At the hybrid DFT (HSE06) level, tetragonal Ga₂Cd (No. 139) (remark: doubtful: it relaxed to a cell whose proportions differ from the given one's by over 8%) shows a density of states within about 0.2 eV of the Fermi level of 0.344 states/eV per atom, a mean Fermi velocity of 12.17 10⁵ m/s, an elastic constant C11 of 44.10 GPa, an elastic constant C12 of 60.89 GPa, an elastic constant C13 of 50.54 GPa and an elastic constant C33 of 41.20 GPa. At the SCAN+rVV10 level, SrIr3In2 (P6/mmm) (remark: doubtful: it includes the strain energy of another functional's geometry) shows an energy of formation of -0.15 eV per atom. At the DFT (r2SCAN) level, orthorhombic AlHf₂O₅ (No. 63) shows a density of 7.912 g/cm³, a mean distance to the nearest neighbour of 1.942 Å, a lattice constant a of 3.820 Å, a lattice constant b of 10.51 Å, a lattice constant c of 9.698 Å and a mean distance from the Hf site to its 6 nearest neighbours of 2.138 Å. According to r2SCAN+D3(BJ), monoclinic HfH₂S₂ (No. 12) (on the lattice of HfH2Se2) has a shear modulus (Hill average) of 12.57 GPa and a Young's modulus (Hill average) of 28.27 GPa. At the PET-OMat-S (machine-learned potential) level, monoclinic Al₈Ti₃Ta (No. 8) shows an energy of formation of -0.39 eV per atom. According to DFT-LDA, tetragonal SnVO₄ (No. 109) (spins 90° spiral) has a net moment of 0.00 μB per atom. According to optPBE-vdW, hexagonal CrMo₂N (No. 194) has a density of states within about 0.2 eV of the Fermi level of 1.016 states/eV per atom, a spin polarisation near the Fermi level of 0.19 % and a largest spin moment on one atom of 2.299 μB. According to hybrid DFT (HSE06), Ga5Te6 (C2/m) has a lowest optical phonon at the zone centre (negative if imaginary) of 45.33 cm⁻¹.